First-principles data

Crystal, Space group, Theory, Result
YFe4Si2, "Pnnm, No. 58", DFT-r2SCAN, ΔE_f -0.4 eV per atom
NaMgSb, "F-43m, No. 216", DFT-r2SCAN, shear modulus μ 23 GPa; elastic modulus (E) 57 GPa